Computed values

Calculations on a F monomer on Cu(100) with r2SCAN+rVV10 yield a d_min(adatom–Cu) at the lowest-energy adsorption site of 1.95 Å, a Δz from the clean surface's topmost atom, at the most stable binding site of 1.53 Å, a Bader partial charge at the energetically preferred site of -0.72 e and an unsigned Hirshfeld spin moment of the adatom in its ground-state adsorption site of 0.00 μ_B.